## tetragonal Ge4SiC (I-4m2), Al_Ge (next to 2 C and 2 Ge), substitution level 1/20
LDA results
electronic density of states near the Fermi level (within about 0.4 eV): 0.125 states/eV per atom